Computed values

r2SCAN+rVV10 predicts that an isolated Nb atom on pristine Pnma-NiSi(010) (b < a, c) (remark: the thin slab distorts; the surface is metastable, as it has a lower form) has a shortest interatomic distance to Si at the top of the lowest hopping barrier of 2.41 Å, a height h at the TS of the most favorable hop, above the top atom of the clean surface of 1.51 Å, a QTAIM (Bader) charge at the saddle point of the lowest-barrier hop of 0.66 e and an adatom local spin magnetic moment, magnitude, by Hirshfeld analysis at the saddle of the minimum-barrier hop of 2.02 μ_B.